Calculated properties

At the MS0 level, titanium substituting for hafnium in Al4TaHf (space group #216) (on 1 of 4 sublattice sites) shows a density of states N(E) averaged over approximately EF ± 0.4 eV of 0.459 states/eV per atom.
According to PBEsol, a (11-20)-oriented slab of lithium bromide (~8 Å thick, outermost Br replaced by F) has a theoretical minimum direct energy gap of 4.872 eV.
According to PET-MAD-S 1.6 (machine-learned potential), Li2AgNaBa4Te4F4 (space group #121) has a VRH shear modulus G of 20.91 GPa, an E_Hill of 53.11 GPa, a maximum zone-centre vibrational frequency of the computational cell of 306.2 cm-1, a ΔH_mix relative to Ba2AgLiTe2F2 (P-4m2) and Ba2NaLiTe2F2 (P-4m2) of 1.918 meV/atom, a polycrystalline Poisson's ratio ν (Hill average) of 0.270 and a longitudinal acoustic velocity (polycrystalline average) of 3.573 km s⁻¹.
According to SCAN+rVV10, Ti3Sc (space group #59) has a density of states N(E) averaged over approximately EF ± 0.4 eV of 1.151 states/eV per atom.
At the r2SCAN level, Ag3RbTe2 (space group #12) shows a VRH shear modulus G of 7.56 GPa, an E_Hill of 18.98 GPa, a polycrystalline Poisson's ratio ν (Hill average) of 0.256, a longitudinal acoustic velocity (polycrystalline average) of 2.141 km s⁻¹, an isotropic aggregate VS of 1.226 km s⁻¹ and a Debye temperature from elastic constants of 122.2 K.
According to r2SCAN+rVV10, R-phase bismuth iron oxide has a largest single-site spin moment (m_max) of 3.874 μ_B. As measured, it has an ordered moment of 3.7 μB (perovskite, for Fe, neutron diffraction).
According to MACE-MPA-0 (machine-learned potential), ordered SnCdSTe0.75Se0.25 (space group #42) has a mean atomic volume of 26.5 Å³ per atom.
At the PBEsol level, vanadium substituting for chromium in Cu7Cr (space group #225) (on 1 of 4 sublattice sites) shows a density of states N(E) averaged over approximately EF ± 0.4 eV of 0.452 states/eV per atom, an electron spin polarization in an energy window around EF of 12.23 %, a total spin moment ms of the cell of 14.88 μ_B and a largest single-site spin moment (m_max) of 3.264 μ_B.
At the N12 level, RuLaSbO6(11-20) (space group #149) (10.5 Å slab) (remark: doubtful: it includes the strain energy of another functional's geometry) shows a surface energy of 1.04 J/m2.
According to PBEsol, the neutral silicon vacancy (8-fold site) in Zr5Si4 (space group #193) (36 atoms per supercell) has a density of states N(E) averaged over approximately EF ± 0.4 eV of 0.552 states/eV per atom.
At the r2SCAN level, CoMgAs(110) (space group #62) (10.1 Å slab) (remark: doubtful) shows a net magnetization of 0.16 μB per atom.
At the HSE06 level, Sb substituting for Si in Co7Si (space group Fm-3m) (1 in 4) shows a density of states N(E) averaged over approximately EF ± 0.4 eV of 0.236 states/eV per atom, an electron spin polarization in an energy window around EF of 22.22 % and a largest single-site spin moment (m_max) of 1.752 μ_B.
At the HSE06 level, a neutral Bi vacancy in Pd6AgBi (space group P4/mmm) (32-atom cell) shows a density of states N(E) averaged over approximately EF ± 0.4 eV of 0.645 states/eV per atom.
At the SevenNet-l3i5+D3(BJ) (machine-learned potential) level, orthorhombic zinc germanium dinitride(010) (12.8 Å slab) shows a surface energy of 2.10 J/m2.
At the PET-MAD-S 1.6 (machine-learned potential) level, the neutral tellurium vacancy in In2CuAgSe2Te2 (space group #5) (pure-element reservoirs, 32-atom supercell) shows a formation enthalpy of 1.98 eV.
At the rev-vdW-DF2 level, the (100) surface of Ag8Ga (space group I4/mmm) (8.5 Å film) shows a workfunction of 4.51 eV.
At the LDA level, WAl2O6(11-20) (space group #162) (7.2 Å slab) (remark: doubtful: the cell's symmetry or starting geometry may have kept it from a lower structure) shows an electron affinity (EA) of 5.49 eV.
According to HSE06, PdIrGe2 (space group #31) has a density of states N(E) averaged over approximately EF ± 0.2 eV of 0.122 states/eV per atom.
At the SG4 level, Pb substituting for Sn in Ni2AuSn (space group I4/mmm) (1 in 8) shows a density of states N(E) averaged over approximately EF ± 0.4 eV of 0.575 states/eV per atom.
At the LDA level, Sn3Si4C3 (space group Cm) shows a density of states N(E) averaged over approximately EF ± 0.4 eV of 0.190 states/eV per atom.
According to PET-OMAD-S (machine-learned potential), NaSr3PbB3N6 (space group R-3m) has a Debye temperature from elastic constants of 407.4 K.
According to vdW-DF-cx, the (110) surface of Ru4Ir4Co (space group I4/mmm) (11.3 Å film) has a theoretical electronic band gap of 0.00 eV.
According to PBEsol, Pt3Zn2Si (space group #166) has a VRH shear modulus G of 55.89 GPa, an E_Hill of 152.4 GPa, an elastic stiffness c11 of 291.9 GPa, an elastic stiffness c12 of 133.0 GPa, an elastic stiffness c13 of 125.4 GPa and an elastic stiffness c33 of 324.3 GPa.
At the PBEsol level, IrTa4(100) (space group #87) (3.6 Å slab) shows a workfunction of 3.95 eV.
At the r2SCAN+SOC level, GaAu5Sc6(010) (space group #65) (14.3 Å slab) (remark: doubtful: it includes the strain energy of another functional's geometry) shows a surface energy of 1.17 J/m2.
At the AM05 level, ZnKRbGe (space group #38) shows an E_f of -0.06 eV/atom.
At the HSE06 level, ordered PbIn1.5Ga0.5O4 (space group #166) shows a mean atomic volume of 14.4 Å³ per atom.
At the r2SCAN level, CuAgBaSb2(100) (space group #129) (4.7 Å slab) shows a workfunction of 3.66 eV.
According to HSE06, RhMg2 (space group #189) (remark: doubtful: it includes the strain energy of another functional's geometry) has an E_f of -0.48 eV/atom.
According to HSE06, the neutral titanium vacancy in Al5CoTi (space group #123) (28 atoms per supercell) has a density of states N(E) averaged over approximately EF ± 0.4 eV of 0.285 states/eV per atom.
According to HSEsol, VBaO2H (space group #47) has a largest single-site spin moment (m_max) of 1.568 μ_B.
At the PBEsol level, ZnPtRhHf (space group #119) shows a density of states N(E) averaged over approximately EF ± 0.4 eV of 0.298 states/eV per atom.